Calculated properties

Calculations on n-type conduction in LaCO (space group C2/m, #12) with HSE06 with spin–orbit coupling yield a Seebeck coefficient α for a doping density of 1e+18/cm³ at room temperature of -632 μV K⁻¹, a Seebeck coefficient α for a doping density of 1e+19/cm³ at room temperature of -434 μV K⁻¹, a Seebeck coefficient α for a doping density of 1e+20/cm³ at room temperature of -240 μV K⁻¹ and a Seebeck coefficient α for a doping density of 1e+21/cm³ at room temperature of -70 μV K⁻¹.
With r²SCAN, we obtain for Sc2S3 (space group P-1) a volume per atom of 21.5 Å^3/atom.
With r²SCAN, we obtain for EuHfS3 (space group Pnma, #62) a Eu-projected mean phonon frequency of 81 1/cm, a Hf-projected mean phonon frequency of 112 1/cm and a S-projected mean phonon frequency of 231 1/cm.
Calculations on RbFeCl3·2H2O (space group Pcca, #54) with r²SCAN+U (remark: without LO-TO splitting) yield a top zone-centre optical mode of 3542 1/cm.
With HSE06 with spin–orbit coupling, we obtain for n-type conduction in BaLaCuSe3 (space group Cmcm, #63) a largest ratio of power factor to scattering time at room temperature of 3.4 ×10¹⁰ W/(m K² s), a largest ratio of power factor to scattering time at 600 K of 9.7 ×10¹⁰ W/(m K² s) and a largest ratio of power factor to scattering time at 900 K of 17 ×10¹⁰ W/(m K² s).
With r²SCAN, we obtain for Cs2LiAl3F12 (space group R-3m, #166) (remark: without LO-TO splitting) a top zone-centre optical mode of 702 1/cm.
With r²SCAN+U, we obtain for tapiolite FeTa2O6 a specific heat c at room temperature of 0.337 J/g·K.
With r²SCAN, we obtain for Cu2GaAlSe4 (space group I-4, #82) an Al–Se nearest-neighbor distance of 2.41 angstrom, a Cu–Se nearest-neighbor distance of 2.41 angstrom and a Ga–Se nearest-neighbor distance of 2.43 angstrom.
Calculations on BaCaAgBi (space group F-43m) with r²SCAN+rVV10 yield an average self-force constant of Ba of 66 N/m, an average self-force constant of Ca of 35 N/m, an average self-force constant of Ag of 16 N/m and an average self-force constant of Bi of 63 N/m.
Calculations on KNaGeO3 (space group Pna21, #33) with r²SCAN yield a maximum phonon frequency of 868 1/cm, a highest LO phonon frequency at Γ of 868 1/cm, a ⟨ω_ph⟩ of 315 1/cm, a Debye temperature from the mean phonon frequency of 604 K, a maximum phonon gap of 117 1/cm and a zero-point energy correction of 58.6 meV atom⁻¹.
Calculations on Ba2TeO5 (space group C2, #5) with r²SCAN yield an elastic constant C44 of 10.9 GPa, an elastic constant C55 of 19.2 GPa, an elastic constant C66 of 14.0 GPa, an elastic constant C15 of 1.8 GPa, an elastic constant C25 of 5.3 GPa and an elastic constant C35 of 12.7 GPa.
With r²SCAN with spin–orbit coupling, we obtain for MoO3 (space group Cmcm, #63) (remark: The undoped crystal's own electrons and holes change the coefficient by 10 μV/K or more up to 10¹⁸ per cm³ at 300 K, up to 10²⁰ at 600 K and up to 10²⁰ at 900 K, and the second set's often at heavier doping and lower temperature too. Those values, of which some even have their sign reversed, hang on the gap, and on giving electrons and holes the same relaxation time. r2SCAN usually makes a gap too narrow. HSE06 gives these bands a gap of 1.10 eV) an intrinsic carrier conc. (T = 300 K) of 1.1e+17 cm^-3, an intrinsic carrier conc. (T = 600 K) of 6.9e+18 cm^-3 and an intrinsic carrier conc. (T = 900 K) of 3.3e+19 cm^-3.
Calculations on MgCd2S3 (space group Imm2) with r²SCAN yield a percent a-axis strain at 1% volumetric strain of 0.32, a relative change in lattice constant b (%) for a volume expansion of 1% of 0.33 and a percent c-axis strain at 1% volumetric strain of 0.35.
Calculations on trirutile-type Li2TiF6 with r²SCAN yield a constant-volume specific heat (Cv, 298 K) of 1.03 J/g·K.
With r²SCAN+U and HSE06, we obtain for Fe3B7O14 (space group Cc, #9) a maximum squared thickness-shear coupling factor of 0.3 %, a largest effective e_31 of a substrate-clamped film of 0.23 C/m² and a maximum energy harvesting figure of merit of 0.85 GPa.
With HSE06 with spin–orbit coupling, we obtain for holes in CsMo3S3 (space group P63/m) a Seebeck coefficient α for a doping density of 1e+18/cm³ at 600 K of -2 μV K⁻¹, a Seebeck coefficient α for a doping density of 1e+19/cm³ at 600 K of 0 μV K⁻¹ and a Seebeck coefficient α for a doping density of 1e+20/cm³ at 600 K of 5 μV K⁻¹.